Simulation summary

At the rigid-ion Morse (force field) level, BaSr2Zn3O6 (C2) (remark: without LO-TO splitting) shows a highest zone-center phonon of 738 cm⁻¹.
At the SevenNet-0 (machine-learned potential) level, FeNiHf2O6 (No. 146) (remark: without LO-TO splitting) shows a highest zone-center phonon of 601 cm⁻¹.
At the PET-OMat-S (machine-learned potential) level, V2Nb2O7 (No. 12) (remark: without LO-TO splitting) shows a highest zone-center phonon of 833 cm⁻¹.
At the GAM level, Ru3Ge (Fm-3m) (remark: without LO-TO splitting) shows a highest zone-center phonon of 228 cm⁻¹.